Compound	Symmetry	System	Functional	Result
TiAu2	I4/mmm	Sc_Au center, 1 out of 18	r2SCAN+rVV10	D(E) averaged from about 0.4 eV below to about 0.4 eV above EF 0.556 states/eV per atom; spin polarisation in the vicinity of the Fermi level 42.73 %; total spin moment ms of the cell 8.303 μ_B; maximum site-projected spin moment 0.978 μ_B
Co5Ni3	I-4m2	Zn substituting for Co (next to 6 Co and 6 Ni), 1 in 20	GGA-PBEsol	D(E) averaged from about 0.4 eV below to about 0.4 eV above EF 1.085 states/eV per atom; spin polarisation in the vicinity of the Fermi level -64.15 %; total spin moment ms of the cell 38.28 μ_B; maximum site-projected spin moment 1.723 μ_B
Ca2HfPt7P3	I-4m2	-	GGA-PBEsol	D(E) averaged from about 0.4 eV below to about 0.4 eV above EF 0.334 states/eV per atom
ZrTa2Al4	I4/mmm	-	HSE	D(E) averaged from about 0.4 eV below to about 0.4 eV above EF 0.297 states/eV per atom